First-principles data

r²SCAN run on CaAu4Pt2 (I4/mmm) finished: ΔHf = -0.41 eV atom⁻¹